{"compound": "MnSrSi2O6", "space_group": "C2/c", "method": "r²SCAN+U", "n-type DOS effective mass [m₀]": 0.42, "CB effective density of states at 300 K [cm⁻³]": 6.9e+18, "energy offset of the next same-spin conduction band [eV]": 1.22, "hole mass [m₀]": 7.8, "density of states effective mass of holes [m₀]": 20, "effective density of states at the valence band edge at 300 K [cm⁻³]": 2.2e+21}
{"compound": "BiZn12", "space_group": "I4/mmm", "method": "r²SCAN", "DOS at the Fermi level [per eV per atom]": 0.30}